DFT results

* HfSSe (P3m1): PBE+D3(BJ) volume 22.9 Å³/atom